r2SCAN+rVV10//rev-vdW-DF2 gives the surface reaction between RuCl₂(CO)₃* and Si(CH₃)₃* giving RuCl(CO)₃* and SiCl(CH₃)₃* on ruthenium (0001) (remark: the same calculation in rev-vdW-DF2 missed its lab check; an earlier saddle may be higher) an activation barrier with respect to the separately adsorbed reactants of 1.57 eV. optB88-vdW//rev-vdW-DF2 gives the reaction NH3* + Cl* → NH2* + HCl* on Mo(321) (remark: the same calculation in rev-vdW-DF2 missed its lab check; the barrier may be too low, as DFT didn't follow the whole path) an activation barrier with respect to the separately adsorbed reactants of 2.25 eV.